Task: estimate the HSE result for Ir on W's site in free-standing monolayer 2H-WSe2 (remark: a hybrid suits the metal reservoir poorly; a lower bound, as the guest's own compounds aren't counted; not checked against measurements).
Answer: neutral dopant formation energy in W-rich conditions with fcc Ir as the dopant reference 3.16 eV and neutral dopant formation energy in Se-rich conditions with fcc Ir as the dopant reference 1.22 eV